Simulation summary

bare (111)-oriented copper surface, Co atom (in C5H5Co; bonded to 5 C, and to 3 Cu of the surface) of the adsorbed product of the step Co(C5H5)(CO)* → Co(C5H5)* + CO* (earlier: CoCp(CO)2 dissociates at its bond to CO), coverage 1.14 × 10¹⁴ cm⁻² / PBEsol ΔSCF on r²SCAN+rVV10 geometries (remark: not checked against measurements; may be in another magnetic state; the product may have lower forms; less sure for a transition metal in a compound) / core-level Co 2p3/2 binding-energy shift (relative to Co bonded to 7 C in gaseous CoCp(CO)2, after adding the adsorbate-free surface's work function): -3.73 eV
reaction Rh(hfac)(CO)2* → Rh(hfac)(CO)* + CO* on Rh(211) precovered with 5.6 CO per nm², 1.78 nm² cell, hfac: hexafluoroacetylacetonate / RPBE//rev-vdW-DF2 (remark: it binds differently on the clean surface) / change in apparent activation energy relative to the clean surface, both measured from the gas phase: 2.92 eV
bare TiC(100) surface, ordered monolayer of the thiol C18H38S (R-SH → RS* + ½ H2, R = octadecyl), packing density 4.29 molecules/nm², 2 per supercell / BEEF-vdW on rev-vdW-DF2 geometries (remark: this kind of calculation missed its lab check; such changes were mostly too negative) / ΔΦ: -1.78 eV
the aqueous equilibrium [Fe(C3H4N2)(H2O)5]²⁺ + C3H4N2 ⇌ [Fe(C3H4N2)2(H2O)4]²⁺ + H2O, ligand, in any protonation state: imidazole / r²SCAN-D4/SMD//B3LYP-D4 with no outer waters (remark: the same calculation in ωB97M-V/SMD missed its lab check; the method's mean absolute error on like measurements is 10.1 log units) / log K for binding at 25 °C: 2.7
Ta in Im-3m, randomly placed W atoms on Ta sites, 12.0 per 100 lattice sites, atoms at rest, averaged over directions / LDA + Kubo-Greenwood on PBEsol geometries / residual resistivity ρ<sub>0</sub>: 5.2 μΩ cm / specific residual resistivity of the defects ρ<sub>0</sub>/c: 0.43 μΩ cm per % of sites
short-circuited Mo(110)/wurtzite Al<sub>0.67</sub>Sc<sub>0.33</sub>N(0001)/Mo(110) capacitor, 8 cation planes thick, ordered alloy with zigzag chains of the rarer cation, bcc Mo strained to fit the film, single domain, with Y in place of all the outermost cations at its top interface, polarized toward the top interface / PBEsol on r²SCAN+rVV10 geometries (remark: the same calculation in HSE06 missed its lab check; an interface reacted) / Φ<sub>n</sub> (P pointing away from the interface): 0.80 eV / conduction-band offset from the electrode Fermi level (P toward the interface): 1.40 eV / hole Schottky barrier height with polarization pointing away from the interface: 2.08 eV / Schottky barrier for holes Φ<sub>Bp</sub> (P toward the contact): 1.49 eV
transition state of the gas-phase reaction Hf(CH3O)(MeCp)2(CH3) + B(OH)(OSiH3)2 → Hf(OB(OSiH3)2)(CH3O)(MeCp)2 + CH4, singlet path; second reactant: a molecular model of boron's hydroxyl; surface modeled: silica / ωB97X-D3(BJ) (remark: another of the model's groups binds in the highest saddle, which may lie too low) / unsigned imaginary frequency ν<sub>i</sub>: 1246 cm^-1 / d(Hf–H) of the additional bond between the reactants: 2.08 Å / Hf–H Mayer BO (additional inter-reactant bond): 0.23 / d(O–B) of the additional bond between the reactants: 1.55 Å / O–B Mayer BO (additional inter-reactant bond): 0.71 / net Hirshfeld charge on the first reactant moiety: 0.45 e
CH<sub>4</sub> adsorbed on the Si-terminated NbSi<sub>2</sub>(10-12) surface precovered with 15.6 Si atoms/nm², simulation cell of 1.53 nm² in the surface plane / r²SCAN+rVV10//rev-vdW-DF2 (remark: the same calculation in rev-vdW-DF2 missed its lab check on clean surfaces; an adsorbed state may be short-lived; the layer has a lower arrangement that the search missed; the layer is metastable) / energy of adsorption (negative = exothermic): -0.21 eV / adsorption energy relative to that on the clean surface (positive = destabilized): -0.07 eV
gaseous ZnMe(Me-amd), name: (N,N'-dimethylacetamidinato)(methyl)zinc / G0W0@ωB97X-D3(BJ)//ωB97X-D3(BJ) (remark: not checked against measurements) / IE of occupied level 8, numbered from the top with degenerate levels merged: 14.4 eV / IE of occupied level 9, numbered from the top with degenerate levels merged: 14.7 eV / IE of occupied level 10, numbered from the top with degenerate levels merged: 15.2 eV / IE of occupied level 11, numbered from the top with degenerate levels merged: 15.5 eV / IE of occupied level 12, numbered from the top with degenerate levels merged: 15.8 eV / IE of occupied level 13, numbered from the top with degenerate levels merged: 15.8 eV
reactant complex of the gas-phase protolysis Rh(C2H4)2Cp + CH3C(O)OH → Rh(CH3C(O)O)(C2H4)2 + CpH, in the singlet electronic state / ωB97M-V//ωB97X-D3(BJ) (remark: not checked against measurements) / H(298 K) − ΣH(free reactants, 298 K): -35.5 kJ/mol
amorphous Ga<sub>2</sub>O<sub>3</sub>, O atom (bonded to 3 Ga; 2.49 Å from the defect) at interstitial H (charge -1; as a hydroxyl; nearest metals Ga at 2.3 Å, Ga at 2.5 Å, Ga at 2.7 Å, Ga at 2.8 Å and Ga at 3.0 Å) / r²SCAN (remark: such values missed their lab check; a learned potential made the glass; metals trap two of the electrons; includes a lasting rearrangement of the glass) / ¹⁷O quadrupole coupling constant (C_Q): 4.18 MHz / asymmetry parameter of the nuclear quadrupole interaction: 0.55
SiH<sub>2</sub>CH<sub>3</sub>* → CH<sub>3</sub>* + SiH<sub>2</sub>* step on the Si-terminated ZrSi<sub>2</sub>(021) slab (bulk axes ordered c < a < b) / harmonic transition-state theory on rev-vdW-DF2 (remark: this method missed its lab check on barriers; the barrier may be too low, as DFT didn't follow the whole path; a much lower path may exist) / log₁₀ of the forward rate constant k<sub>f</sub> (s⁻¹) at 200 °C: -5.2 / log₁₀ of the forward rate constant k<sub>f</sub> (s⁻¹) at 300 °C: -2.2 / log₁₀ of the forward rate constant k<sub>f</sub> (s⁻¹) at 400 °C: -0.1 / log10 of the reverse reaction rate per site in s⁻¹ at unit coverages and 300 °C: -3.9
rock-salt MgO, P interstitial (P<sub>i</sub>), net charge -1 per defect, number density 1 x 10^20/cm^3, scattering by free charge carriers excluded / r²SCAN + T-matrix and Boltzmann transport (remark: this method missed its lab check on dopants that give free carriers; the defect's scattering is probably a little low) / lattice contribution to the thermal conductivity at 200 K: 41.2 W/m-K / lattice contribution to the thermal conductivity at 400 K: 25.1 W/m-K / lattice contribution to the thermal conductivity at 600 K: 17.9 W/m-K
HfZrO4 in P21, interstitial Au, an ordered alloy / DD-RSH-CAM (remark: a lower state may be missing; the carriers may be the host's own; a charge may not be stable; a further charge may be stable; this method missed its lab check) / highest stable charge state: 4 e
reaction HI* + Cl* → HCl* + I* on Ir(111) precovered with 7.8 Cl per nm², simulation cell of 1.03 nm² in the surface plane / rev-vdW-DF2 (remark: the barrier may be too high, as the path starts above the reactants' lowest state; the search may have missed a lower arrangement of the layer) / iodine-hydrogen distance in the activated complex (bond being broken): 1.80 Å / H–Cl distance in the transition state, forming bond: 1.86 Å / abs(ν<sub>imag</sub>) at the TS, rigid slab: 92 cm^-1 / q<sub>ads</sub>(TS), net Bader charge: -0.06 e / ZPE difference between transition state and initial state: -0.04 eV
reaction NiCp(NO)* → Ni(NO)* + (Cp)* on Ni-terminated δ-Ni2Si(100) (axes b < a < c) precovered with 2.9 N(CH3)2 per nm², simulation cell of 1.05 nm² in the surface plane / rev-vdW-DF2 (remark: the barrier may be too high, as the path starts above the reactants' lowest state; the layer rearranges into a higher form than its reference, and a lower one may exist; a lower path, on which other bonds change too, may exist) / nickel-carbon distance in the activated complex (bond being broken): 3.02 Å / abs(ν<sub>imag</sub>) at the TS, rigid slab: 164 cm^-1 / q<sub>ads</sub>(TS), net Bader charge: -0.59 e / ZPE difference between transition state and initial state: -0.02 eV